First-principles data

Formula & Space group & System & Functional & Remark & Result \\
\hline
ScTiWC3 & P3m1 & - & r²SCAN & - & density 7.99 g/cm³; energy above competing phases 61 meV/atom; cohesive energy 7.18 eV/atom; states at Fermi level 0.32 per eV per atom \\
Ba1 Bi2 & I4/mmm & - & r²SCAN & - & width of the hyperbolic range of photon energy 2.36 eV; chroma C* 4; lightness L* 85; redness a* 1; yellowness b* 4; least plasma energy over polarisations 1.68 eV \\
Al4 Fe3 Si1 & P4/mmm & - & PBEsol & - & density 5.31 g/cm³; energy above competing phases 36 meV/atom; states at Fermi level 0.22 per eV per atom \\
Au4 Mg1 Y1 & F$\bar{4}$3m & (110)-oriented surface & r²SCAN & - & surface energy 0.82 J/m2 \\
O6 Ti1 V2 & P4$_2$/mnm & - & r2SCAN+U & - & density 4.52 g/cm³; energy above competing phases 19 meV/atom \\
B2 Ge1 Ni1 O6 & R$\bar{3}$ & temperature: 300, mass of: Ge, mass: 118.7 & Boltzmann equation in r2SCAN+U, with Ge's mass set to 118.7 & without scattering by spins & mean lattice thermal conductivity at 300 K by the Boltzmann equation in r2SCAN+U, with one element's mass changed 19.17 W/(m K); lattice thermal conductivity in its best direction at 300 K by the Boltzmann equation in r2SCAN+U, with one element's mass changed 21.20 W/(m K); lattice thermal conductivity in its worst direction at 300 K by the Boltzmann equation in r2SCAN+U, with one element's mass changed 15.09 W/(m K); ratio of the best direction's lattice thermal conductivity to the worst's at 300 K by the Boltzmann equation in r2SCAN+U, with one element's mass changed 1.41; mean lattice thermal conductivity with one isotope of each element at 300 K by the Boltzmann equation in r2SCAN+U, with one element's mass changed 20.29 W/(m K); lattice thermal conductivity along a at 300 K by the Boltzmann equation in r2SCAN+U, with one element's mass changed 21.20 W/(m K) \\
Bi1 Mn1 O4 Pb1 & P2$_1$ & - & r2SCAN+U & - & formation energy -1.58 eV/atom \\
B7 N5 O3 & R3m & - & r²SCAN & - & bulk modulus 333 GPa \\
AlHfNbO6 & P21/c & - & r²SCAN & - & formation energy -3.27 eV/atom \\
trifluoramine & R3m & (11$\bar{2}$0)-oriented surface & r²SCAN & - & ionization potential 8.76 eV \\
O2 Sn1 Zn1 & P2$_1$/c & - & r2SCAN with independent particles and HSE06's gap & - & Abbe number 11.9; spread of the onset of absorption between polarisations 0.51 eV; electronic permittivity by independent particles 4.45; limiting solar efficiency of a film 500 nm thick 2.1 %; absorption coefficient at 589 nm 0.00 per μm \\
B3 C1 Ca1 & P4/mbm & - & r²SCAN & - & root-mean-square Fermi velocity 7.15 10⁵ m/s; plasma frequency along a 3.65 eV; plasma frequency along b 3.65 eV; plasma frequency along c 4.54 eV \\
O12 Sr4 Ta3 Ti1 & Cmmm & - & r2SCAN, for the best-conducting or the mean polarisation & - & energy of the lowest plasmon for the best-conducting or the mean polarisation 2.08 eV \\
TlMoF4 & P21/c & temperature: 300 & Boltzmann equation in r2SCAN & without scattering by spins & mean lattice thermal conductivity at 300 K by the Boltzmann equation in r2SCAN 0.46 W/(m K); lattice thermal conductivity in its worst direction at 300 K by the Boltzmann equation in r2SCAN 0.35 W/(m K); ratio of the best direction's lattice thermal conductivity to the worst's at 300 K by the Boltzmann equation in r2SCAN 1.49 \\
Bi1 Sb1 Th1 & Pnma & - & r2SCAN+rVV10 & - & shear modulus 43 GPa; Young's modulus 109 GPa \\
La3BiO7 & Cmcm & - & HSE06 & - & magnetic moment 0.00 μB/atom \\
As5 Sc7 Te2 & R$\bar{3}$m & - & PBEsol & - & bulk modulus 86 GPa \\
ordered K$_{0.5}$Na$_{0.5}$AlSb$_4$ & P2$_1$/m & - & r2SCAN+rVV10 & - & bulk modulus 26 GPa \\
ordered Ga$_{0.5}$Al$_{0.5}$P & Cm & (100)-oriented surface & r²SCAN & may be polar & surface energy 0.91 J/m2 \\
HfNb2ON4 & Cmc21 & - & r²SCAN & - & magnetic moment 0.00 μB/atom \\
Se1 Te5 & P2/c & (101)-oriented surface & r²SCAN & - & surface energy 0.11 J/m2 \\
HfSiAs & P4/nmm & - & r²SCAN & - & resistivity at 300 K 18.2 μΩ cm \\
TiNb2MoC4 & R-3m & - & r²SCAN & - & bulk modulus 307 GPa \\
CrTaO4 & P2/c & - & r2SCAN+U & - & volume 10.7 Å³/atom \\
B4 Mg3 O1 & P$\bar{3}$m1 & spin-orbit: if heavy & linear response in r2SCAN & - & electron-phonon coupling λ 0.64 \\
K1 Lu1 O2 & R$\bar{3}$m & - & r²SCAN & - & density 6.72 g/cm³; energy above competing phases -166 meV/atom; cohesive energy 5.73 eV/atom \\
B2 Li1 Sr1 & I4/mmm & - & r2SCAN+rVV10 & - & density 2.78 g/cm³; energy above competing phases 232 meV/atom; cohesive energy 4.12 eV/atom; states at Fermi level 0.37 per eV per atom \\
As2 O8 Te1 & C2/m & - & vdW-DF3-opt2 & - & volume 12.1 Å³/atom \\
ordered Rb$_{0.25}$K$_{0.75}$TaO$_3$ & P4/mmm & - & HSE06 & - & calculated band gap 3.62 eV \\
Ca10 O25 V6 & P$\bar{6}$ & - & r2SCAN+U & - & calculated least direct gap 2.76 eV \\
Cd6 Cs6 Te11 & Pmc2$_1$ & - & r2SCAN+rVV10 & - & density 5.18 g/cm³; energy above competing phases 18 meV/atom; cohesive energy 2.61 eV/atom \\
Mo5 Rh2 Ti3 & P4/mmm & - & r²SCAN & - & lowest plasma frequency of any direction 2.65 eV; highest plasma frequency of any direction 4.30 eV; plasma frequency along a 4.30 eV; plasma frequency along b 4.30 eV; plasma frequency along c 2.65 eV; root-mean-square Fermi velocity 3.19 10⁵ m/s \\